a free-standing (011) film of 12 cation layers cut from polar orthorhombic (Pca21) ZrO2 (polar axis c, with 1 × (F⁻ added on the positive face and O replaced by F on the negative face) per 38 Å² cell) was studied in r2SCAN+rVV10 (remark: not checked against measurements), where its ⟨d_bond⟩ in cation layer 7 from the P+ face equals 2.148 Å, its ⟨d_bond⟩ in cation layer 8 from the P+ face equals 2.148 Å, its ⟨d_bond⟩ in cation layer 9 from the P+ face equals 2.147 Å, its ⟨d_bond⟩ in cation layer 10 from the P+ face equals 2.145 Å, its ⟨d_bond⟩ in cation layer 11 from the P+ face equals 2.150 Å and its ⟨d_bond⟩ in cation layer 12 from the P+ face equals 2.088 Å.